In3Nb4O8 (No. 187) by r2SCAN+rVV10 -> volume 14.4 Å³ per atom
copper(I) perrhenate(111) surface (No. 227) by the study of adsorption in HSE06+D4 (starting from r2SCAN's structures) -> adsorption energy of H2O by HSE06+D4 -0.36 eV, adsorption energy of NH3 by HSE06+D4 -0.65 eV, adsorption energy of H2O less that of NH3 by HSE06+D4 0.28 eV
lanthanum orthoarsenate (No. 141) by HSE06 (remark: without LO-TO splitting) -> highest zone-center phonon 872 cm⁻¹
SrYAgS3 (C2/m) by HSE06 -> calculated least direct gap 1.82 eV, calculated band gap with spin-orbit coupling 1.78 eV
Fe9Si12B3O40NH8 (No. 8) by r2SCAN+U+rVV10 -> formation energy -2.27 eV per atom
PaO(OH)3·2H2O (No. 8), spin-unpolarized by r2SCAN+rVV10 -> formation energy -1.72 eV per atom
RbC8Te (C2/m) by r2SCAN+rVV10 -> calculated band gap 0.00 eV
Hf4AgB6Bi (No. 156) by PBEsol -> density 11.81 g/cm³, energy above competing phases 62 meV/atom, states at Fermi level 0.20 per eV per atom
NaCa3Al9Te16 (No. 1) by r²SCAN -> formation energy -0.81 eV per atom
CsScTe2(10-14) surface (No. 166) by r²SCAN -> surface energy 0.21 J/m²
AlV2Se4 (P21/m) by r2SCAN+rVV10 -> volume 21.2 Å³ per atom
Sc2WO6 (No. 149) by r2SCAN+U -> volume 11.7 Å³ per atom
rock salt barium monosulfide (No. 225) by r²SCAN -> magnetic moment 0.00 μB per atom
Li11CuMo6O24 (No. 1), carriers: holes by HSE06 with spin-orbit coupling where it matters, at 300 K -> density-of-states mass of the holes in HSE06 23.30 mₑ
W7Tc5Zn2Si22H (No. 8), spin-unpolarized by r²SCAN -> volume 12.9 Å³ per atom
Pd7Al13 (No. 8) by r²SCAN -> magnetic moment 0.00 μB per atom